Simulation summary

Compound  Case  Method  Remark  Ta 4f7/2 binding energy (referenced to the Fermi level, calibrated to one measured line) [eV]  E_B(Ta 4f7/2) − E_B(substrate Ta 4f7/2) [eV]  Ta 4f7/2 initial-state shift vs. the substrate line [eV]  Final-state term of ΔE_B(Ta 4f7/2) relative to the substrate peak [eV]
bare (110)-oriented tantalum surface  surface Ta atom (bonded to 10 Ta, and to Cl and Si of the adsorbate; 0.1 Å above the adsorbate-free surface's top heavy atom; Ta-Ta 2.82 to 3.39 Å, Ta-adsorbate Cl 2.64 Å, Ta-adsorbate Si 2.79 Å) beside reacted SiCl4 (split into ClSi (on Ta) and 3 × Cl (on Ta)), coverage = 0.81/nm2  r2SCAN ΔSCF on r2SCAN+rVV10 geometries  its lab check passed, but had no case like this; other products may be lower  22.20  0.63  0.71  -0.08